According to r2SCAN meta-GGA, an O atom (bonded to 2 In and 2 Ga; 3.50 Å from the defect) at an O vacancy (charge +2; the missing O was bonded to 1 In and 2 Ga; nearest metals Ga at 1.9 Å, In at 2.2 Å, Ga at 2.3 Å, Ga at 3.2 Å and Ga at 3.3 Å) in amorphous InGaO_x (In/Ga = 1/5) (remark: such values missed their lab check; a learned potential made the glass) has a ¹⁷O quadrupole coupling constant (C_Q) of 2.95 MHz and an electric field gradient asymmetry parameter of 0.28.